Computed values

[HSE06@PBE] Sr₂HfSnO₆ (space group C2/m): calculated energy gap = 5.60 eV
[revPBE] KLaSn₂S₆ (space group P4/mmm): calculated energy gap = 0.00 eV